Simulation summary

Q: What does r²SCAN + transition-state theory give for vacant O site in low-density amorphous InGaZnO4 (mass density 5.24 g/cm³) (averaged across sites) (remark: a learned potential made the glass; not checked against measurements)?
A: The log10 vacancy hopping rate [s⁻¹], lowest-Ea jump, charge +2, 100 °C is 3.4.

Task: estimate the r²SCAN + transition-state theory result for F interstitial in an amorphous In-Zn mixed oxide (In:Zn = 1:3 by moles of metal) (averaged across sites) (remark: a learned potential made the glass; not checked against measurements; a lower hop is often missed; one hop doesn't show how mobile it is).
Answer: log₁₀(k/s⁻¹) for the lowest-barrier F hop to another site, q = -1, 100 °C 1.7, log₁₀(k/s⁻¹) for the lowest-barrier F hop to another site, q = -1, 250 °C 4.9 and log₁₀(k/s⁻¹) for the lowest-barrier F hop to another site, q = -1, 400 °C 6.7